r²SCAN gives the Niᵢ defect in 2H-aluminium nitride (charge state +1, 1 unpaired electron) a d(Ni–N) for the 2 closest N atoms of 1.97 Å, a k_stretch(Ni–N) for the 2 nearest N atoms of 8.7 eV/Å², a Ni–N distance (3rd nearest N atom) of 1.99 Å, a Ni–N stretching force constant for the 3rd nearest N atom of 8.5 eV/Å², a d(Ni–Al) for the 3 closest Al atoms of 2.28 Å and a k_stretch(Ni–Al) for the 3 nearest Al atoms of 7.2 eV/Å².